Task: estimate the DD-RSH-CAM result for Sn on Ga's site in luzonite Ga3AlAs4 in P-43m (an ordered alloy).
Answer: shortest Sn–As separation, defect charge +1 2.58 Å, Sn off-site displacement, q = +1 0.00 Å, shortest Sn–As separation, defect charge 0 2.61 Å and Sn off-site displacement, q = 0 0.02 Å